When Al1 Ga2 In1 P4 (Pmm2, orthorhombic) is calculated with r2SCAN meta-GGA, the min. optical phonon freq. at Γ (imag. as negative) is 71.69 cm^-1, the isotropic average of the lattice thermal conductivity tensor at room temperature is 35.16 W m⁻¹ K⁻¹ and the average lattice thermal conductivity of the isotopically pure crystal at room temperature is 35.89 W m⁻¹ K⁻¹. We ran r2SCAN meta-GGA on Ti4IrAg (P4/mmm) and found that its min. optical phonon freq. at Γ (imag. as negative) is 86.12 cm^-1. We ran r2SCAN meta-GGA on Cl6 I1 Na1 (R$\bar{3}$, rhombohedral) and found that its min. optical phonon freq. at Γ (imag. as negative) is 71.58 cm^-1, its direction-averaged optical dielectric constant is 3.617, its mean long-wavelength refractive index is 1.902 and its signed birefringence (n$_ε$ − n$_ω$) is -0.029. When As3 Ga2 In4 P3 (P3m1, trigonal) (at 1 GPa) is calculated with r2SCAN meta-GGA, the min. optical phonon freq. at Γ (imag. as negative) is 32.22 cm^-1.